Computed values

At the r2SCAN level, an O atom (bonded to 1 In, 1 Ga and 2 Zn; 3.15 Å from the defect) at an O vacancy holding two H (charge 0; as two H on metals; the missing O was bonded to 1 Ga and 2 Zn; nearest metals Zn at 1.5 Å, Zn at 2.7 Å, Zn at 2.8 Å, Zn at 3.5 Å and Ga at 3.5 Å) in a-InGaZnO₄ (remark: not checked against measurements; a learned potential made the glass; the structure isn't a minimum in HSE06; includes a lasting rearrangement of the glass; with the core hole its sign may differ) shows an initial-state contribution to the O 1s binding energy shift from the average over O atoms in the defect-free film of -0.14 eV and an initial-state O 1s core-level binding energy shift relative to the same atom in the defect-free structure of -0.36 eV.